Simulation summary

## tetragonal VW2Ta3 [P4/mmm, no. 123]
r2SCAN+SOC results
DOS near E_F (about ±0.2 eV): 1.016 states/eV per atom

## tetragonal ZrScS [P4/nmm, no. 129]
SOGGA11 results
DOS near E_F (about ±0.2 eV): 0.565 states/eV per atom